Computed values

Formula  Space group  Case  Method  Remark  Result
bare (100) face of TiN  -  O atom (in C8H10O2Ru; bonded to C, and to Ti of the surface; O-C 1.19 Å, O-surface Ti 2.24 Å) of the adsorbed product of the step Ru(dmbd)(CO)3 → Ru(dmbd)(CO)2* + CO* (dmbd = 2,3-dimethylbutadiene), coverage 0.86 per nm²  r²SCAN+rVV10  the product may have lower forms  height above the topmost non-hydrogen atom of the adsorbate-free surface 2.2 Å
amorphous phase of In-Ga-Zn-O with 3:2:1 cation stoichiometry  -  O atom (bonded to 3 In and 1 Zn; 3.87 Å from the defect) at interstitial H (charge -1; as H on metal; nearest metals In at 1.9 Å, In at 2.0 Å, Ga at 2.8 Å, Ga at 3.0 Å and In at 3.5 Å)  LAK on r²SCAN geometries  such values missed their lab check; a learned potential made the glass; the structure isn't a minimum in HSE06; usually not the lowest form at this charge  ¹⁷O quadrupole coupling constant (C_Q) 3.94 MHz
H2 precursor or reactant on an unpassivated cubic TaN (100) surface, distorted  -  coverage 0.65 per nm², intact  rev-vdW-DF2  the thin slab distorts; the surface is metastable, as it has a lower form  shortest interfacial H-Ta bond, adsorbate H to substrate Ta 2.22 Å
4-layer stack of InSe in AbbA BccB AbbA BccB stacking  -  sites lettered from the bottom, anions in capitals  optB86b-vdW  not checked against measurements  site-averaged electrostatic potential difference φ_2 − φ_1 (layers indexed bottom to top) 9.4 mV; site-averaged electrostatic potential difference φ_3 − φ_2 (layers indexed bottom to top) 12.1 mV; site-averaged electrostatic potential difference φ_4 − φ_3 (layers indexed bottom to top) -29.6 mV
adlayer of hfac on Ru(0001)  -  1.59 nm² cell, hfac: hexafluoroacetylacetonate  RPBE//rev-vdW-DF2  not checked against measurements  mean energy of formation per adspecies at a surface density of 0.6 nm⁻², relative to H2O, CH4, HF and H2 gases 11.32 eV; mean energy of formation per adspecies at a surface density of 1.3 nm⁻², relative to H2O, CH4, HF and H2 gases 11.38 eV; mean energy of formation per adspecies at a surface density of 1.9 nm⁻², relative to H2O, CH4, HF and H2 gases 11.53 eV; mean energy of formation per adspecies at a surface density of 2.5 nm⁻², relative to H2O, CH4, HF and H2 gases 12.01 eV; mean energy of formation per adspecies at a surface density of 3.1 nm⁻², relative to H2O, CH4, HF and H2 gases 12.50 eV
monoclinic ZrO2  P21/c  Ga on Zr's site, charge -1  DFT-r2SCAN  -  Ga–O distance (4th nearest O atom) 2.07 Å; k_stretch(Ga–O) for the 4th nearest O 0.2 eV/Å²; Ga–O distance (5th nearest O atom) 2.11 Å; k_stretch(Ga–O) for the 5th nearest O -0.3 eV/Å²; Ga–O distance (6th nearest O atom) 2.21 Å; k_stretch(Ga–O) for the 6th nearest O -2.1 eV/Å²
an isolated pair of neutral Hg and Bi atoms  -  lowest electronic state found, relative to the separate atoms  scalar-relativistic PBE0  not checked against measurements; lacks spin-orbit coupling, which matters here  interaction energy at a separation of 1.2 Å 179.5 eV; interaction energy at a separation of 1.3 Å 117.8 eV; interaction energy at a separation of 1.4 Å 76.99 eV; interaction energy at a separation of 1.5 Å 50.51 eV; interaction energy at a separation of 1.6 Å 33.21 eV; interaction energy at a separation of 1.8 Å 14.35 eV
*SiCl2N(CH3)2 → *SiClN(CH3)2 + *Cl on C54-TiSi2(111) (Si-terminated)  -  -  harmonic transition-state theory on r²SCAN+rVV10//rev-vdW-DF2  the same calculation in rev-vdW-DF2 missed its lab check on barriers  log10 of the forward rate constant in s⁻¹ at 200 °C 4.5; log10 of the forward rate constant in s⁻¹ at 300 °C 5.9; log10 of the forward rate constant in s⁻¹ at 400 °C 6.9; 300 °C reverse rate constant per site at unit coverages, log10(k/s⁻¹) 8.7
e + NiFCl → Cl + NiF+ + 2e (dissociative ionization, gas phase)  -  -  ωB97M-V//ωB97X-D3(BJ)  not checked against measurements  thermochemical onset at 0 K 13.35 eV
lead zirconate titanate 50/50  R3m, #160  interstitial aluminum atom (Al_i)  r²SCAN with HSE06 band edges  not converged with the cell's size; a lower state may be missing; the host's gap is unsure; the carriers probably lie mostly on the host's atoms  (+1/+3) charge transition level above the VBM 3.25 eV; (+1/+3) charge transition level below the CBM 0.63 eV
Cp adsorbed on Al/Ir-terminated IrAl(110)  -  -  rev-vdW-DF2  -  net atoms-in-molecules (AIM) charge of the adsorbate -0.39 e; ΔΦ_ads at an area of 1.02 nm² per adsorbate -0.71 eV; highest adsorbate normal-mode frequency (harmonic approximation) 3123 cm-1
nickelous bromide  R-3m, #166  -  rev-vdW-DF2  open d shells are described poorly without a U  highest phonon wavenumber, LO-TO splitting not included 206 cm-1; E_ZPE 0.025 eV atom⁻¹; vibrational contribution to the molar entropy at 298 K, per mole of formula units 115.6 J/(mol K)
unsupported (111) nanosheet comprising 5 cationic layers of orthorhombic Pca21-Hf0.5Zr0.5O2  -  polar axis c, Hf and Zr in alternate planes, with 2 H2O taken up on each face per 45 Å² cell  r²SCAN+rVV10  not checked against measurements  layer-resolved ECoN, cation layer 1 from the positive (P+) polar surface 6.4; layer-resolved ECoN, cation layer 2 from the positive (P+) polar surface 6.7; layer-resolved ECoN, cation layer 3 from the positive (P+) polar surface 6.6; layer-resolved ECoN, cation layer 4 from the positive (P+) polar surface 6.6; layer-resolved ECoN, cation layer 5 from the positive (P+) polar surface 6.3
hafnium(IV) silicate  I41/amd, #141  diffusion of oxygen-site fluorine via oxygen vacancies, path: the lowest for long-range travel, charge +1  DFT-r2SCAN  not checked against measurements  migration barrier Em 4.15 eV
the reactant complex of the gas-phase silylation ScBr3 + Si2H6 → Sc(SiH3)Br2 + SiH3Br  -  singlet  r²SCAN-D4//ωB97X-D3(BJ)  not checked against measurements  ΔH(298 K) relative to separated reactants -47.5 kJ mol⁻¹
aminated monoclinic HfO2(001), with 3.8 bridging NH2 and 3.8 bridging OH per nm²  -  Mo atom (in ClMoO2; bonded to 2 O and Cl, and to 2 O and N of the surface) of the adsorbed product of the step N-H* + MoO2Cl2 → N-MoO2Cl* + HCl, coverage 0.95 per nm²  PBEsol ΔSCF on r²SCAN+rVV10 geometries  its lab check passed, but had no case like this; the surface is metastable, as it has a lower form; its calibration, in a metal, may not carry over; the product may have lower forms; less sure, as electrons probably drifted into a level that the hole pulls down; functionals disagree widely; less sure for a transition metal in a compound  BE(Mo 3d5/2) relative to E_vac of the surface prior to adsorption (single-line experimental calibration) 235.92 eV
beta-gallium sesquioxide  -  antimony atom occupying a gallium lattice site (SbGa), octahedral Ga site, charge +2, no free-carrier scattering, 1e20 defects/cm³, averaged over directions  HSE06 (partly with r²SCAN force constants) + T-matrix and Boltzmann transport  the same calculation in r2SCAN missed its lab check on dopants that give free carriers  lattice thermal conductivity κL at 300 K in the mass-only approximation for defect scattering 15.5 W m-1 K-1
Si(100)-p(2×2) (clean, buckled dimers)  -  C atom (bonded to O and 2 C, and to Si of the surface) of intact adsorbed hexafluoroacetylacetone (enol), coverage 0.85 per nm²  PBEsol ΔSCF on r²SCAN+rVV10 geometries  its lab check passed, but had no case like this  BE(C 1s) relative to E_vac of the surface prior to adsorption (single-line experimental calibration) 291.44 eV
isolated system of one neutral boron atom and one neutral lanthanum atom  -  lowest electronic state found, relative to the separate atoms  scalar-relativistic CCSD(T)  not checked against measurements  interaction energy at a separation of 1.8 Å -1.020 eV; interaction energy at a separation of 2 Å -1.996 eV
gas-phase dissociative ionization e⁻ + RuCpEt(CO) → RuEt(CO) + Cp⁺ + 2 e⁻  -  -  r²SCAN-D4//ωB97X-D3(BJ)  not checked against measurements  thermochemical onset at 0 K 12.18 eV
amorphous InGaZnO4 of low density (5.53 g/cm³)  -  O atom (bonded to 1 In and 2 Ga; 2.75 Å from the defect) at an O vacancy (charge +2; the missing O was bonded to 3 In and 1 Ga; nearest metals Ga at 2.1 Å, In at 2.3 Å, In at 2.6 Å, In at 2.6 Å and Ga at 3.3 Å)  DFT-r2SCAN  such values missed their lab check; a learned potential made the glass; includes a lasting rearrangement of the glass  ¹⁷O quadrupole coupling constant (C_Q) 5.53 MHz; asymmetry parameter of the nuclear quadrupole interaction 0.47
N occupying the oxygen site in amorphous 1:1:2 In-Ga-Zn oxide  -  at an O site originally bonded to Ga at 1.79 Å, Ga at 1.85 Å, Zn at 1.94 Å  DFT-r2SCAN  a learned potential made the glass; not checked against measurements, and a related check on crystals missed; the RPA puts such levels lower in energy; one site in one model  (-1/+1) charge transition level below the CBM 0.67 eV
2H-MoSe2:Cl (P63/mmc, 6.25% Se-site substitution, [Cl] = 2.0×10²¹ cm⁻³)  -  bulk layered crystal, periodic array of neutral dopants, at the undoped r2SCAN+rVV10 lattice, no spin-orbit coupling  r²SCAN on r²SCAN+rVV10 geometries  not checked against measurements; one dopant per cell can't show mixed charge states  free-electron count per dopant 1
loss of one O atom from adsorbed CHCO to the W(110) surface, leaving CHC* and O*  -  -  optB88-vdW//rev-vdW-DF2  the same calculation in rev-vdW-DF2 missed its lab check  intrinsic activation energy of the surface step, from the adsorbed reactant 0.76 eV